Computed values

Compound; Symmetry; System; lab value; Theory; Remark; Formation energy [eV per atom]
MgZnSn2O6; R3; -; -; DFT-PBEsol; -; -1.91
Zr2N; P42/mnm, tetragonal; -; -; DFT-r2SCAN; -; -1.42
LaYZr2O7; Imma; -; -; PW91; doubtful: it includes the strain energy of another functional's geometry; -3.61
Pb3Zr2TiO9; Pm, monoclinic; -; -; SCAN; doubtful: it includes the strain energy of another functional's geometry; -2.68
Na4CuPdF8; P-1, triclinic; -; -; vdW-DF-C09; -; -2.32
Co5Ni; P2/m, monoclinic; -; -; DFT (LDA); doubtful: it includes the strain energy of another functional's geometry; 0.02
Ba2Se3S; P1, triclinic; -; -; PET-MAD-S 1.6 (machine-learned potential); -; -1.65
Hf2ZrN2; P2/m; -; -; DFT-PBEsol; -; -1.58
zinc metatitanate (ZnTiO3); Pna21, orthorhombic; -; ZnTiO3 (R-3): formation enthalpy = -309.1 kcal/mol (298 K); MACE-MPA-0 (machine-learned potential); -; -2.47
BiSbSe2Te; R3m, rhombohedral; -; -; DFT (LDA); doubtful: it includes the strain energy of another functional's geometry; -0.22
D019 Ti3Ga; P63/mmc; -; -; DFT (LDA); doubtful: it includes the strain energy of another functional's geometry; -0.35
InTaS2Se2; P21/c, monoclinic; -; -; DFT-r2SCAN; doubtful: it includes the strain energy of another functional's geometry; -0.63
scandium niobate (ScNbO4); C2/c, monoclinic; -; -; DFT-r2SCAN; -; -3.34
SrAlGe; P-6m2, hexagonal; -; -; DFT (LDA); doubtful: it includes the strain energy of another functional's geometry; -0.50
LaPd2Sb2; P4/nmm, tetragonal; -; -; PET-MAD-S 1.6 (machine-learned potential); -; -0.95
HfSnS4; C2/m, monoclinic; two-dimensional (2D) nanosheet, 1L nanosheet; -; SevenNet-0 (machine-learned potential); doubtful: it includes the strain energy of another functional's geometry; -0.98
Hg4ZnTe5; R3m, rhombohedral; -; -; DFT-r2SCAN; -; -0.25
Sc3CuRu2; P-3m1, trigonal; -; -; DFT-PBE; -; -0.49
GdAgS2; R3m; -; -; DFT-PBE; -; -1.13
ScGeBiTe4; R3m, rhombohedral; two-dimensional (2D) nanosheet, 1L nanosheet; -; rev-vdW-DF2; -; -0.49
In2GaAl2PAs4; Cm; -; -; PET-OMAD-S (machine-learned potential); -; -0.31
Pd2TeSe3; P21, monoclinic; -; -; rev-vdW-DF2; -; -0.25
tantalum digermanide (TaGe2); P6222, hexagonal; -; -; MACE-MPA-0 (machine-learned potential); -; -0.23
TiMo3N2; Imm2, orthorhombic; -; -; PET-OMAD-S (machine-learned potential); -; -0.72
HfTa2Si6; C222; -; -; SevenNet-0 (machine-learned potential); -; -0.49
manganese(II) sulfide (MnS); Fm-3m, cubic; -; MnS (α, Fm-3m): formation enthalpy = -51.2 kcal/mol (298 K); DFT-PBEsol; doubtful: it includes the strain energy of another functional's geometry; -0.53
YIn2Ga9N12; P1, triclinic; -; -; DFT-PBE; -; -0.37
InGa3O6; R3, rhombohedral; -; -; DFT-r2SCAN; -; -1.99
CdHg3I3Br5; Pmm2, orthorhombic; -; -; MACE-MPA-0+D3(BJ) (machine-learned potential); -; -0.74
Sn2Si3Ge5; Imm2, orthorhombic; -; -; DFT (LDA); -; 0.05
AlInB2N4; Cm; -; -; PET-MAD-S 1.6 (machine-learned potential); -; -0.71
columbite titanium dioxide; -; -; TiO2 (phase not stated): formation enthalpy = -944.7 kJ/mol (298 K); revTPSS; doubtful: it includes the strain energy of another functional's geometry; -2.98